Al₇Pt₅ (space group Amm2, orthorhombic) was studied in DFT (r2SCAN), where its V/N equals 15.0 Å³/atom.

Within HSE12, Pt₃Se₆Te₂Ti (space group P3m1, trigonal) (constrained to the HfPt₃Se₆Te₂ lattice) (remark: doubtful: the k-mesh, or the interpolation on it, may be too coarse) is found to have a maximum site-projected spin moment of 0.093 μB.

Within WC, BaSrIn4O8 (space group P-31m) (remark: doubtful: it includes the strain energy of another functional's geometry) is found to have a formation energy from the elements of -1.82 eV per atom.

Within evGW0@r2SCAN, HRhS2 (space group Pmn21) is found to have a computed band gap of 1.22 eV.

AgCl₆MnSnTl (space group R3, rhombohedral) was studied in DFT (LDA), where its formation energy from the elements equals -0.93 eV per atom.

Within DFT (r2SCAN), TiAu2Ag6 (space group C2/m) is found to have a V/N of 17.2 Å³/atom.

Within DFT (r2SCAN), CuNi₄Pt₃ (space group I4/mmm, tetragonal) is found to have a magnetic moment of 0.52 Bohr magnetons per atom.

IrPt (space group Pm-3m) was studied in DFT (r2SCAN), where its V/N equals 15.1 Å³/atom.